Computed values

| compound | space group | system | theory | remark | ionization potential [eV] |
|---|---|---|---|---|---|
| monoclinic Ba₄Bi₂S | C2/m | (001) face, 8.4 Å thick layer | r2SCAN+SOC | - | 2.86 |
| rhombohedral RaGa₂Br₆ | R3 | freestanding sheet, number of layers: 1 | r2SCAN+D3(BJ) | - | 7.03 |
| orthorhombic KNa₂P | Pmmn | (010) face, 6.4 Å thick layer | HSE12 | - | 2.99 |
| trigonal MgZn₃Te₄ | P3m1 | (112̄0) face, 6.5 Å thick layer | DFT (r2SCAN) | - | 5.78 |
| trigonal RbLiGeF₆ | P312 | (112̄0) face, 10.4 Å thick layer | HISS+SOC | - | 9.17 |
| hexagonal AmCl₃ | P6₃/m | (0001) face, 6.2 Å thick layer | DFT (r2SCAN) | - | 6.35 |
| rhombohedral ZnS₂C₂O₆F₆ | R3̄ | freestanding sheet, number of layers: 1 | r2SCAN+D3(BJ) | - | 7.98 |
| rhombohedral Tl₂ZrBr₆ | R3̄ | freestanding sheet, thickness of 3 layers | DFT (LDA) | - | 6.82 |
| CuAsO₂ | - | neutral missing oxygen atom (V_O) in a sheet, 32-atom host supercell | TM | doubtful | 4.52 |
| Li4IrO4 | I4/m | (101) surface, 9.8 Å film | DFT (PBEsol) | not the ground state | 4.01 |
| Cd2HgS2Se | Imm2 | (010) surface, 4.2 Å film | mBEEF | - | 5.91 |
| orthorhombic MgCdSSe | Pmc2₁ | (010) face, 7.2 Å thick layer | mTASK | - | 6.41 |
| monoclinic SnBiSe₃ | P2₁/m | (010) face, 4.0 Å thick layer | r2SCAN+D3(BJ)+SOC | - | 4.76 |
| Sb₄Se₅S | - | freestanding sheet | HSE06@PBE | doubtful | 5.48 |
| cubic Sr₂RuH₆ | Fm3̄m | (110) face, 10.6 Å thick layer | DFT (LDA) | - | 3.88 |
| orthorhombic GaAl₄PSb₄ | Imm2 | (100) face, 4.3 Å thick layer | hybrid DFT (HSE06) | - | 5.70 |